compound	space group	case	functional	remark	electron band mass [m0]
Cs₂NbO₃F	I4mm, tetragonal	lattice fixed to that of Rb₂NbO₃F	LDA	doubtful	0.40
Ta₂O₅	C2/m, monoclinic	(010)-plane biaxial strain: -1.5%	GGA-PBEsol	-	0.68
La₂FeAlO₆	C2/m, monoclinic	(001)-plane biaxial strain: +1%	r²SCAN	doubtful	2.42
K2ZrBr5Cl	I4mm	-	GGA-PBEsol	doubtful	1.21
SrPb₂Br₆	R-3m, rhombohedral	-	rVV10	-	0.43
Tl₂SeCl₄Br₂	I4/mmm, tetragonal	(001)-plane biaxial strain: +1.5%	r²SCAN	-	0.49
CsRbAgBi	Ama2	-	GGA-PBEsol	-	0.18
monoclinic GdNbO₄	-	uniaxial [010] strain of -2%	r²SCAN	-	1.25